Formula, Symmetry, Theory, Remark, ΔH_f [eV atom⁻¹]
Cs4Au2SbAs, Amm2, PBEsol, -, -0.49
ScGaAl2N4, Cmmm, AM05, doubtful: it includes the strain energy of another functional's geometry, -1.03
Ga5P4Sb, Imm2, SG4, -, -0.28
Sc2BaSnO6, R3, LDA, -, -3.22
TaNiCuAl, F-43m, r2SCAN, -, -0.29
Pb5S4Se, R3m, HSE06, -, -0.45
HfPd2Zn, P6_3/mmc, HSE06, doubtful: it includes the strain energy of another functional's geometry, -0.76
Si2ClF5, I4mm, SevenNet-0 (machine-learned potential), doubtful: it relaxed to a cell whose proportions differ from the given one's by over 8%, -2.28
AuCuSb2Se4, I-4, HSE06, -, -0.01
AuIrS2, R-3m, WC, doubtful: it includes the strain energy of another functional's geometry, -0.35
CaZn2SiAs, I4mm, PET-OMat-S (machine-learned potential), -, -0.33
Cd2HgZnTe4, Pm, rSCAN, doubtful: it includes the strain energy of another functional's geometry, -0.46
Mg2Ge2AsP3, C2, PBEsol, -, -0.28
BiGa3S2Te4, R3m, HSE06+D3(BJ), -, -0.30
CaBiAlO4, C2/m, PBEsol, -, -2.30
LuIn3O4F4, P1, PBEsol, -, -2.46